Calculated properties

Task: estimate the DFT (PBEsol) result for ZrTi₂V₆ in C2/m (at p = 15 GPa).
Answer: atomic volume 13.4 A^3/atom